RPBE-D3//r2SCAN+rVV10 predicts that Ti(OMe)4 adsorbed on bare monoclinic HfO2(-111) (coverage 0.76 per nm², intact) (remark: not checked against measurements; counts from the monomer, though the vapour can be largely dimers) has an adsorption energy, negative when adsorption is favourable of -2.67 eV.
r2SCAN predicts that a pair made of substitutional tin and interstitial hydrogen (Sn_Ge–H_i) in Ge (at the measured lattice, charge -1, C3v symmetry) (remark: the cell may be too small) has a d(H–Ge) at the defect (64-atom host supercell, 1 k-point) of 1.639 Å and a net integrated spin magnetization of 0 μ_B.